(131)-oriented Ca3N3V surface in Cmcm, No. 63 / r2SCAN meta-GGA / surface energy: 1.2 J/m2
(015)-oriented Cu4La3Si4 surface in Immm, No. 71 / r2SCAN meta-GGA / surface energy: 1.3 J/m2
PaZr2 in Cmcm, (001) surface / r2SCAN+rVV10 / surface energy: 1.9 J/m2
YAu3(NO2)4(NO3)16 in P-1, (110) surface / r2SCAN+rVV10 / surface energy: 0.2 J/m2
(001)-oriented Ag2In2SSe3 surface in C2, No. 5 / r2SCAN+rVV10 / surface energy: 0.5 J/m2
(01-18)-oriented Ag8CrGa7O16 surface in R-3m, No. 166 / r2SCAN meta-GGA (remark: may be polar) / surface energy: 1.4 J/m2
(02-21)-oriented rhombohedral NaNbO3 surface in R3c, No. 161 / r2SCAN meta-GGA / surface energy: 1.1 J/m2
BaMg9Ag2 in I41/amd, (101) surface / r2SCAN meta-GGA / surface energy: 0.8 J/m2
Cu2HfSn in P63/mmc, (10-13) surface / r2SCAN meta-GGA / surface energy: 1.5 J/m2
Ga4SnSb2Te in I-4, (110) surface / r2SCAN+rVV10 / surface energy: 0.7 J/m2
(22-3)-oriented HgMg2Se5Zn2 surface in C2, No. 5 / r2SCAN+rVV10 / surface energy: 0.5 J/m2
(010)-oriented BaO9Ru3 surface in P21/m, No. 11 / r2SCAN meta-GGA / surface energy: 0.7 J/m2
(10-10)-oriented Nb2O9Sr3Zn surface in P-3m1, No. 164 / r2SCAN meta-GGA (remark: may be polar) / surface energy: 1.7 J/m2
(221)-oriented Ge3NaTe4 surface in Cmmm, No. 65 / r2SCAN+rVV10 / surface energy: 0.3 J/m2
Ta4MoAs4 in I4/m, (210) surface / r2SCAN meta-GGA / surface energy: 1.3 J/m2
Ca16TiGe15O48 in P-1, (112) surface / r2SCAN meta-GGA / surface energy: 1.3 J/m2